Relaxed structures from a DFT study of PH3 adsorbed on bare Ni(100)

They can include metastable forms and reference structures, such as a clean host or a free molecule. Learned potentials proposed many of the starting structures, and made any amorphous part.

A slab (H3Ni64P, net moment 46.5 μB), relaxed in r2SCAN+rVV10 with the first 32 atoms held:
68
Lattice="9.8011 0 0 0 9.8011 0 0 0 22" pbc="T T F"
Ni 1.225 1.225 5
Ni 3.675 1.225 5
Ni 6.126 1.225 5
Ni 8.576 1.225 5
Ni 1.225 3.675 5
Ni 3.675 3.675 5
Ni 6.126 3.675 5
Ni 8.576 3.675 5
Ni 1.225 6.126 5
Ni 3.675 6.126 5
Ni 6.126 6.126 5
Ni 8.576 6.126 5
Ni 1.225 8.576 5
Ni 3.675 8.576 5
Ni 6.126 8.576 5
Ni 8.576 8.576 5
Ni 0 0 6.733
Ni 2.45 0 6.733
Ni 4.901 0 6.733
Ni 7.351 0 6.733
Ni 0 2.45 6.733
Ni 2.45 2.45 6.733
Ni 4.901 2.45 6.733
Ni 7.351 2.45 6.733
Ni 0 4.901 6.733
Ni 2.45 4.901 6.733
Ni 4.901 4.901 6.733
Ni 7.351 4.901 6.733
Ni 0 7.351 6.733
Ni 2.45 7.351 6.733
Ni 4.901 7.351 6.733
Ni 7.351 7.351 6.733
Ni 1.228 1.221 8.519
Ni 3.67 1.231 8.491
Ni 6.117 1.217 8.497
Ni 8.573 1.224 8.5
Ni 1.226 3.678 8.503
Ni 3.676 3.673 8.483
Ni 6.134 3.677 8.502
Ni 8.573 3.674 8.493
Ni 1.238 6.134 8.489
Ni 3.679 6.123 8.482
Ni 6.121 6.13 8.487
Ni 8.574 6.123 8.467
Ni 1.219 8.578 8.493
Ni 3.676 8.58 8.452
Ni 6.134 8.571 8.498
Ni 8.571 8.574 8.491
Ni 4.892 0.004 10.176
Ni 7.346 0.002 10.163
Ni 4.903 2.443 10.157
Ni 7.345 2.439 10.162
Ni 2.459 2.463 10.162
Ni 9.793 2.457 10.164
Ni 0.016 4.912 10.172
Ni 2.45 4.909 10.155
Ni 4.857 4.853 10.225
Ni 0.011 7.347 10.171
Ni 2.454 7.357 10.174
Ni 2.46 9.786 10.179
Ni 9.788 9.79 10.163
Ni 7.387 4.878 10.275
Ni 4.848 7.41 10.261
Ni 7.386 7.37 10.277
H 8.743 6.134 10.776
H 3.652 8.579 10.865
P 6.046 6.121 11.476
H 6.081 6.114 12.897

A slab (H3Ni64P, net moment 48.1 μB), relaxed in r2SCAN+rVV10 with the first 32 atoms held:
68
Lattice="9.8011 0 0 0 9.8011 0 0 0 22" pbc="T T F"
Ni 1.225 1.225 5
Ni 3.675 1.225 5
Ni 6.126 1.225 5
Ni 8.576 1.225 5
Ni 1.225 3.675 5
Ni 3.675 3.675 5
Ni 6.126 3.675 5
Ni 8.576 3.675 5
Ni 1.225 6.126 5
Ni 3.675 6.126 5
Ni 6.126 6.126 5
Ni 8.576 6.126 5
Ni 1.225 8.576 5
Ni 3.675 8.576 5
Ni 6.126 8.576 5
Ni 8.576 8.576 5
Ni 0 0 6.733
Ni 2.45 0 6.733
Ni 4.901 0 6.733
Ni 7.351 0 6.733
Ni 0 2.45 6.733
Ni 2.45 2.45 6.733
Ni 4.901 2.45 6.733
Ni 7.351 2.45 6.733
Ni 0 4.901 6.733
Ni 2.45 4.901 6.733
Ni 4.901 4.901 6.733
Ni 7.351 4.901 6.733
Ni 0 7.351 6.733
Ni 2.45 7.351 6.733
Ni 4.901 7.351 6.733
Ni 7.351 7.351 6.733
Ni 1.222 1.223 8.49
Ni 3.673 1.228 8.495
Ni 6.128 1.229 8.498
Ni 8.578 1.223 8.489
Ni 1.23 3.674 8.5
Ni 3.684 3.682 8.505
Ni 6.118 3.684 8.508
Ni 8.572 3.674 8.497
Ni 1.23 6.128 8.497
Ni 3.683 6.119 8.503
Ni 6.119 6.117 8.506
Ni 8.573 6.128 8.495
Ni 1.222 8.579 8.491
Ni 3.674 8.572 8.497
Ni 6.127 8.571 8.5
Ni 8.578 8.579 8.489
Ni 2.45 0 10.164
Ni 4.899 0.001 10.172
Ni 7.351 0.001 10.165
Ni 9.8 0.001 10.165
Ni 2.446 2.444 10.158
Ni 4.899 2.439 10.175
Ni 7.355 2.446 10.158
Ni -0.001 2.45 10.165
Ni 2.441 4.902 10.173
Ni 7.362 4.902 10.175
Ni 9.8 4.902 10.172
Ni -0.001 7.351 10.165
Ni 2.445 7.357 10.158
Ni 4.899 7.361 10.174
Ni 7.357 7.355 10.158
Ni 4.904 4.898 10.29
P 4.848 4.953 12.39
H 5.713 4.122 13.14
H 3.651 4.633 13.074
H 5.123 6.163 13.072

A slab (H3Ni64P, net moment 45.9 μB), relaxed in r2SCAN+rVV10 with the first 32 atoms held:
68
Lattice="9.8011 0 0 0 9.8011 0 0 0 22" pbc="T T F"
Ni 1.225 1.225 5
Ni 3.675 1.225 5
Ni 6.126 1.225 5
Ni 8.576 1.225 5
Ni 1.225 3.675 5
Ni 3.675 3.675 5
Ni 6.126 3.675 5
Ni 8.576 3.675 5
Ni 1.225 6.126 5
Ni 3.675 6.126 5
Ni 6.126 6.126 5
Ni 8.576 6.126 5
Ni 1.225 8.576 5
Ni 3.675 8.576 5
Ni 6.126 8.576 5
Ni 8.576 8.576 5
Ni 0 0 6.733
Ni 2.45 0 6.733
Ni 4.901 0 6.733
Ni 7.351 0 6.733
Ni 0 2.45 6.733
Ni 2.45 2.45 6.733
Ni 4.901 2.45 6.733
Ni 7.351 2.45 6.733
Ni 0 4.901 6.733
Ni 2.45 4.901 6.733
Ni 4.901 4.901 6.733
Ni 7.351 4.901 6.733
Ni 0 7.351 6.733
Ni 2.45 7.351 6.733
Ni 4.901 7.351 6.733
Ni 7.351 7.351 6.733
Ni 1.223 1.225 8.497
Ni 3.679 1.229 8.494
Ni 6.121 1.233 8.474
Ni 8.575 1.228 8.489
Ni 1.221 3.675 8.479
Ni 3.683 3.67 8.474
Ni 6.127 3.677 8.477
Ni 8.572 3.671 8.495
Ni 1.228 6.126 8.499
Ni 3.678 6.124 8.489
Ni 6.122 6.122 8.495
Ni 8.583 6.132 8.479
Ni 1.226 8.576 8.514
Ni 3.676 8.574 8.497
Ni 6.125 8.572 8.479
Ni 8.576 8.579 8.499
Ni 2.46 0.009 10.161
Ni 9.794 0.014 10.163
Ni 0.003 2.456 10.157
Ni 2.438 2.451 10.172
Ni 0.011 4.893 10.151
Ni 2.439 4.888 10.168
Ni 7.41 4.961 10.218
Ni 2.464 7.343 10.163
Ni 9.794 7.343 10.162
Ni 4.906 7.354 10.157
Ni 7.344 7.362 10.151
Ni 4.901 9.789 10.172
Ni 7.339 9.789 10.168
Ni 4.883 2.433 10.341
Ni 7.376 2.408 10.271
Ni 4.859 4.926 10.27
H 6.091 1.08 10.762
H 3.53 3.643 10.762
P 6.216 3.765 11.49
H 6.19 3.741 12.911

A slab (H3Ni64P, net moment 45.3 μB), relaxed in r2SCAN+rVV10 with the first 32 atoms held:
68
Lattice="9.8011 0 0 0 9.8011 0 0 0 22" pbc="T T F"
Ni 1.225 1.225 5
Ni 3.675 1.225 5
Ni 6.126 1.225 5
Ni 8.576 1.225 5
Ni 1.225 3.675 5
Ni 3.675 3.675 5
Ni 6.126 3.675 5
Ni 8.576 3.675 5
Ni 1.225 6.126 5
Ni 3.675 6.126 5
Ni 6.126 6.126 5
Ni 8.576 6.126 5
Ni 1.225 8.576 5
Ni 3.675 8.576 5
Ni 6.126 8.576 5
Ni 8.576 8.576 5
Ni 0 0 6.733
Ni 2.45 0 6.733
Ni 4.901 0 6.733
Ni 7.351 0 6.733
Ni 0 2.45 6.733
Ni 2.45 2.45 6.733
Ni 4.901 2.45 6.733
Ni 7.351 2.45 6.733
Ni 0 4.901 6.733
Ni 2.45 4.901 6.733
Ni 4.901 4.901 6.733
Ni 7.351 4.901 6.733
Ni 0 7.351 6.733
Ni 2.45 7.351 6.733
Ni 4.901 7.351 6.733
Ni 7.351 7.351 6.733
Ni 1.232 1.222 8.487
Ni 3.67 1.226 8.479
Ni 6.124 1.235 8.466
Ni 8.582 1.229 8.453
Ni 1.221 3.669 8.501
Ni 3.684 3.676 8.516
Ni 6.133 3.671 8.493
Ni 8.567 3.68 8.511
Ni 1.224 6.127 8.494
Ni 3.666 6.125 8.479
Ni 6.124 6.119 8.469
Ni 8.582 6.126 8.479
Ni 1.219 8.579 8.514
Ni 3.676 8.574 8.495
Ni 6.133 8.582 8.482
Ni 8.572 8.574 8.493
Ni 2.462 0.008 10.155
Ni 7.351 0.007 10.192
Ni 9.789 0.008 10.172
Ni 0.004 2.441 10.175
Ni 2.452 2.447 10.157
Ni -0.001 4.899 10.157
Ni 2.441 4.896 10.157
Ni 2.458 7.346 10.158
Ni 9.787 7.341 10.158
Ni 4.91 7.36 10.163
Ni 7.345 7.359 10.165
Ni 4.903 9.79 10.159
Ni 4.888 2.417 10.269
Ni 7.395 2.414 10.326
Ni 4.872 4.934 10.267
Ni 7.374 4.933 10.27
H 6.082 1.061 10.753
H 8.616 1.207 10.832
H 6.126 6.309 10.769
P 6.117 3.686 11.504

A slab (H3Ni64P, net moment 40.1 μB), relaxed in rev-vdW-DF2 with the first 32 atoms held:
68
Lattice="9.8913 0 0 0 9.8913 0 0 0 22.2024" pbc="T T F"
Ni 1.236 1.236 5.046
Ni 3.709 1.236 5.046
Ni 6.182 1.236 5.046
Ni 8.655 1.236 5.046
Ni 1.236 3.709 5.046
Ni 3.709 3.709 5.046
Ni 6.182 3.709 5.046
Ni 8.655 3.709 5.046
Ni 1.236 6.182 5.046
Ni 3.709 6.182 5.046
Ni 6.182 6.182 5.046
Ni 8.655 6.182 5.046
Ni 1.236 8.655 5.046
Ni 3.709 8.655 5.046
Ni 6.182 8.655 5.046
Ni 8.655 8.655 5.046
Ni 0 0 6.795
Ni 2.473 0 6.795
Ni 4.946 0 6.795
Ni 7.419 0 6.795
Ni 0 2.473 6.795
Ni 2.473 2.473 6.795
Ni 4.946 2.473 6.795
Ni 7.419 2.473 6.795
Ni 0 4.946 6.795
Ni 2.473 4.946 6.795
Ni 4.946 4.946 6.795
Ni 7.419 4.946 6.795
Ni 0 7.419 6.795
Ni 2.473 7.419 6.795
Ni 4.946 7.419 6.795
Ni 7.419 7.419 6.795
Ni 1.235 1.236 8.565
Ni 3.708 1.24 8.563
Ni 6.182 1.24 8.564
Ni 8.655 1.236 8.565
Ni 1.24 3.709 8.564
Ni 3.717 3.716 8.569
Ni 6.174 3.718 8.571
Ni 8.651 3.709 8.564
Ni 1.24 6.183 8.564
Ni 3.716 6.175 8.568
Ni 6.175 6.174 8.57
Ni 8.652 6.183 8.564
Ni 1.235 8.656 8.565
Ni 3.708 8.652 8.563
Ni 6.182 8.651 8.564
Ni 8.655 8.656 8.565
Ni 0 0 10.26
Ni 2.475 0 10.259
Ni 4.945 0 10.257
Ni 7.416 0 10.259
Ni 0 2.475 10.259
Ni 2.472 2.471 10.257
Ni 4.943 2.461 10.258
Ni 7.419 2.472 10.256
Ni -0.001 4.946 10.257
Ni 2.461 4.947 10.256
Ni 7.431 4.947 10.259
Ni 0 7.416 10.259
Ni 2.472 7.42 10.257
Ni 4.943 7.43 10.256
Ni 7.42 7.419 10.256
Ni 4.948 4.945 10.376
P 4.903 4.965 12.496
H 5.636 3.986 13.227
H 3.662 4.818 13.178
H 5.366 6.113 13.201

A slab (H3Ni64P, net moment 40 μB), relaxed in vdW-DF2 with the first 32 atoms held:
68
Lattice="10.2343 0 0 0 10.2343 0 0 0 22.9724" pbc="T T F"
Ni 1.279 1.279 5.221
Ni 3.837 1.279 5.221
Ni 6.397 1.279 5.221
Ni 8.955 1.279 5.221
Ni 1.279 3.837 5.221
Ni 3.837 3.837 5.221
Ni 6.397 3.837 5.221
Ni 8.955 3.837 5.221
Ni 1.279 6.397 5.221
Ni 3.837 6.397 5.221
Ni 6.397 6.397 5.221
Ni 8.955 6.397 5.221
Ni 1.279 8.955 5.221
Ni 3.837 8.955 5.221
Ni 6.397 8.955 5.221
Ni 8.955 8.955 5.221
Ni 0 0 7.031
Ni 2.558 0 7.031
Ni 5.118 0 7.031
Ni 7.676 0 7.031
Ni 0 2.558 7.031
Ni 2.558 2.558 7.031
Ni 5.118 2.558 7.031
Ni 7.676 2.558 7.031
Ni 0 5.118 7.031
Ni 2.558 5.118 7.031
Ni 5.118 5.118 7.031
Ni 7.676 5.118 7.031
Ni 0 7.676 7.031
Ni 2.558 7.676 7.031
Ni 5.118 7.676 7.031
Ni 7.676 7.676 7.031
Ni 1.278 1.278 8.862
Ni 3.835 1.284 8.858
Ni 6.398 1.284 8.858
Ni 8.956 1.278 8.862
Ni 1.283 3.836 8.858
Ni 8.951 3.836 8.858
Ni 3.853 3.853 8.879
Ni 6.381 3.853 8.88
Ni 1.283 6.399 8.858
Ni 3.853 6.381 8.879
Ni 6.382 6.381 8.879
Ni 8.951 6.399 8.858
Ni 1.278 8.957 8.863
Ni 3.835 8.951 8.858
Ni 6.398 8.951 8.859
Ni 8.956 8.957 8.862
Ni 0 0 10.611
Ni 2.561 0 10.607
Ni 5.117 0.001 10.603
Ni 7.673 0 10.607
Ni 5.115 2.535 10.602
Ni 0 2.562 10.607
Ni 2.557 2.557 10.603
Ni 7.678 2.557 10.602
Ni -0.001 5.117 10.603
Ni 2.534 5.119 10.599
Ni 7.699 5.119 10.602
Ni 0 7.673 10.607
Ni 2.557 7.677 10.605
Ni 5.115 7.7 10.599
Ni 7.677 7.678 10.603
Ni 5.119 5.115 10.81
P 5.135 5.099 13.002
H 6.014 4.231 13.695
H 3.951 4.772 13.706
H 5.45 6.288 13.706

A slab (H3Ni64P, net moment 42.9 μB), relaxed in RPBE with the first 32 atoms held:
68
Lattice="10.0491 0 0 0 10.0491 0 0 0 22.5566" pbc="T T F"
Ni 1.256 1.256 5.127
Ni 3.768 1.256 5.127
Ni 6.281 1.256 5.127
Ni 8.793 1.256 5.127
Ni 1.256 3.768 5.127
Ni 3.768 3.768 5.127
Ni 6.281 3.768 5.127
Ni 8.793 3.768 5.127
Ni 1.256 6.281 5.127
Ni 3.768 6.281 5.127
Ni 6.281 6.281 5.127
Ni 8.793 6.281 5.127
Ni 1.256 8.793 5.127
Ni 3.768 8.793 5.127
Ni 6.281 8.793 5.127
Ni 8.793 8.793 5.127
Ni 0 0 6.903
Ni 2.512 0 6.903
Ni 5.025 0 6.903
Ni 7.537 0 6.903
Ni 0 2.512 6.903
Ni 2.512 2.512 6.903
Ni 5.025 2.512 6.903
Ni 7.537 2.512 6.903
Ni 0 5.025 6.903
Ni 2.512 5.025 6.903
Ni 5.025 5.025 6.903
Ni 7.537 5.025 6.903
Ni 0 7.537 6.903
Ni 2.512 7.537 6.903
Ni 5.025 7.537 6.903
Ni 7.537 7.537 6.903
Ni 1.255 1.255 8.703
Ni 3.768 1.261 8.701
Ni 6.281 1.261 8.701
Ni 8.794 1.255 8.703
Ni 1.261 3.768 8.701
Ni 3.78 3.78 8.713
Ni 6.27 3.78 8.713
Ni 8.789 3.768 8.701
Ni 1.261 6.281 8.702
Ni 3.781 6.269 8.715
Ni 6.269 6.269 8.715
Ni 8.788 6.281 8.702
Ni 1.256 8.794 8.703
Ni 3.768 8.788 8.701
Ni 6.281 8.788 8.701
Ni 8.794 8.794 8.703
Ni 0 0 10.416
Ni 2.515 0 10.414
Ni 5.025 -0.001 10.411
Ni 7.535 0 10.414
Ni 0 2.515 10.414
Ni 2.51 2.51 10.412
Ni 5.025 2.497 10.413
Ni 7.54 2.51 10.412
Ni 0 5.024 10.411
Ni 2.497 5.022 10.415
Ni 7.553 5.022 10.414
Ni 0 7.534 10.414
Ni 2.51 7.539 10.41
Ni 7.539 7.54 10.41
Ni 5.025 7.552 10.416
Ni 5.025 5.026 10.585
P 5.036 5.008 12.737
H 5.01 3.771 13.445
H 3.988 5.64 13.468
H 6.119 5.59 13.458

A slab (H3Ni64P, net moment 38.1 μB), relaxed in rev-vdW-DF2 with the first 32 atoms held:
68
Lattice="9.8913 0 0 0 9.8913 0 0 0 22.2024" pbc="T T F"
Ni 1.236 1.236 5.046
Ni 3.709 1.236 5.046
Ni 6.182 1.236 5.046
Ni 8.655 1.236 5.046
Ni 1.236 3.709 5.046
Ni 3.709 3.709 5.046
Ni 6.182 3.709 5.046
Ni 8.655 3.709 5.046
Ni 1.236 6.182 5.046
Ni 3.709 6.182 5.046
Ni 6.182 6.182 5.046
Ni 8.655 6.182 5.046
Ni 1.236 8.655 5.046
Ni 3.709 8.655 5.046
Ni 6.182 8.655 5.046
Ni 8.655 8.655 5.046
Ni 0 0 6.795
Ni 2.473 0 6.795
Ni 4.946 0 6.795
Ni 7.419 0 6.795
Ni 0 2.473 6.795
Ni 2.473 2.473 6.795
Ni 4.946 2.473 6.795
Ni 7.419 2.473 6.795
Ni 0 4.946 6.795
Ni 2.473 4.946 6.795
Ni 4.946 4.946 6.795
Ni 7.419 4.946 6.795
Ni 0 7.419 6.795
Ni 2.473 7.419 6.795
Ni 4.946 7.419 6.795
Ni 7.419 7.419 6.795
Ni 6.179 1.246 8.543
Ni 8.659 1.24 8.529
Ni 6.181 6.175 8.546
Ni 6.189 8.661 8.549
Ni 1.243 1.234 8.557
Ni 3.705 1.237 8.554
Ni 1.233 3.703 8.565
Ni 3.723 3.708 8.581
Ni 6.19 3.704 8.563
Ni 8.642 3.715 8.577
Ni 1.234 6.182 8.563
Ni 3.702 6.181 8.555
Ni 8.659 6.182 8.555
Ni 1.232 8.658 8.569
Ni 3.71 8.653 8.561
Ni 8.651 8.652 8.561
Ni 2.478 0.002 10.251
Ni 7.421 0.003 10.29
Ni 9.887 0 10.267
Ni 0.011 2.463 10.271
Ni 2.47 2.47 10.253
Ni 0.005 4.944 10.255
Ni 2.459 4.944 10.255
Ni 2.476 7.418 10.253
Ni 4.947 7.431 10.262
Ni 7.418 7.434 10.263
Ni 9.884 7.414 10.253
Ni 4.941 9.874 10.259
Ni 4.929 2.436 10.361
Ni 7.464 2.442 10.403
Ni 4.912 4.979 10.357
Ni 7.443 4.981 10.36
H 6.138 1.035 10.845
H 6.184 6.373 10.835
H 8.711 1.212 10.887
P 6.173 3.72 11.591

A slab (H3Ni64P, net moment 37.2 μB), relaxed in vdW-DF2 with the first 32 atoms held:
68
Lattice="10.2343 0 0 0 10.2343 0 0 0 22.9724" pbc="T T F"
Ni 1.279 1.279 5.221
Ni 3.837 1.279 5.221
Ni 6.397 1.279 5.221
Ni 8.955 1.279 5.221
Ni 1.279 3.837 5.221
Ni 3.837 3.837 5.221
Ni 6.397 3.837 5.221
Ni 8.955 3.837 5.221
Ni 1.279 6.397 5.221
Ni 3.837 6.397 5.221
Ni 6.397 6.397 5.221
Ni 8.955 6.397 5.221
Ni 1.279 8.955 5.221
Ni 3.837 8.955 5.221
Ni 6.397 8.955 5.221
Ni 8.955 8.955 5.221
Ni 0 0 7.031
Ni 2.558 0 7.031
Ni 5.118 0 7.031
Ni 7.676 0 7.031
Ni 0 2.558 7.031
Ni 2.558 2.558 7.031
Ni 5.118 2.558 7.031
Ni 7.676 2.558 7.031
Ni 0 5.118 7.031
Ni 2.558 5.118 7.031
Ni 5.118 5.118 7.031
Ni 7.676 5.118 7.031
Ni 0 7.676 7.031
Ni 2.558 7.676 7.031
Ni 5.118 7.676 7.031
Ni 7.676 7.676 7.031
Ni 8.95 1.276 8.812
Ni 6.407 3.828 8.847
Ni 1.286 1.277 8.852
Ni 3.839 1.272 8.853
Ni 6.394 1.287 8.853
Ni 1.275 3.832 8.865
Ni 3.841 3.838 8.861
Ni 8.954 3.842 8.858
Ni 1.278 6.4 8.86
Ni 3.838 6.405 8.853
Ni 6.396 6.388 8.854
Ni 8.954 6.404 8.853
Ni 1.27 8.963 8.874
Ni 3.846 8.956 8.869
Ni 6.404 8.961 8.864
Ni 8.944 8.95 8.864
Ni 2.564 0.003 10.598
Ni 5.119 0.013 10.647
Ni 10.215 0.015 10.619
Ni 0.013 2.55 10.615
Ni 2.559 2.554 10.597
Ni 0.004 5.12 10.598
Ni 2.55 5.12 10.598
Ni 2.563 7.678 10.599
Ni 7.673 7.658 10.649
Ni 10.224 7.676 10.599
Ni 7.682 0.019 10.691
Ni 5.084 2.542 10.676
Ni 7.746 2.526 10.743
Ni 5.073 5.133 10.679
Ni 7.719 5.126 10.677
Ni 5.121 7.665 10.65
H 8.958 1.189 11.259
H 6.382 0.093 11.667
H 6.394 7.56 11.659
P 6.393 3.843 11.912

A slab (H3Ni64P, net moment 40.2 μB), relaxed in RPBE with the first 32 atoms held:
68
Lattice="10.0491 0 0 0 10.0491 0 0 0 22.5566" pbc="T T F"
Ni 1.256 1.256 5.127
Ni 3.768 1.256 5.127
Ni 6.281 1.256 5.127
Ni 8.793 1.256 5.127
Ni 1.256 3.768 5.127
Ni 3.768 3.768 5.127
Ni 6.281 3.768 5.127
Ni 8.793 3.768 5.127
Ni 1.256 6.281 5.127
Ni 3.768 6.281 5.127
Ni 6.281 6.281 5.127
Ni 8.793 6.281 5.127
Ni 1.256 8.793 5.127
Ni 3.768 8.793 5.127
Ni 6.281 8.793 5.127
Ni 8.793 8.793 5.127
Ni 0 0 6.903
Ni 2.512 0 6.903
Ni 5.025 0 6.903
Ni 7.537 0 6.903
Ni 0 2.512 6.903
Ni 2.512 2.512 6.903
Ni 5.025 2.512 6.903
Ni 7.537 2.512 6.903
Ni 0 5.025 6.903
Ni 2.512 5.025 6.903
Ni 5.025 5.025 6.903
Ni 7.537 5.025 6.903
Ni 0 7.537 6.903
Ni 2.512 7.537 6.903
Ni 5.025 7.537 6.903
Ni 7.537 7.537 6.903
Ni 1.264 1.253 8.693
Ni 3.765 1.258 8.692
Ni 6.277 1.266 8.679
Ni 8.797 1.259 8.663
Ni 1.251 3.761 8.704
Ni 3.783 3.768 8.72
Ni 6.288 3.763 8.696
Ni 8.778 3.774 8.716
Ni 1.254 6.281 8.702
Ni 3.761 6.28 8.692
Ni 6.28 6.273 8.684
Ni 8.797 6.279 8.693
Ni 1.251 8.796 8.709
Ni 3.771 8.793 8.7
Ni 6.288 8.8 8.684
Ni 8.789 8.788 8.697
Ni 2.521 0.002 10.406
Ni 7.545 0.005 10.445
Ni 10.042 0.003 10.423
Ni 0.004 2.498 10.428
Ni 2.507 2.509 10.407
Ni 0.005 5.022 10.409
Ni 2.5 5.022 10.409
Ni 2.516 7.537 10.408
Ni 7.532 7.548 10.419
Ni 10.04 7.532 10.407
Ni 5.029 7.551 10.418
Ni 5.029 10.037 10.416
Ni 5.009 2.482 10.526
Ni 4.998 5.058 10.524
Ni 7.559 5.054 10.527
Ni 7.574 2.476 10.576
H 6.255 1.089 10.948
H 8.834 1.231 11.018
H 6.276 6.453 10.951
P 6.272 3.779 11.755
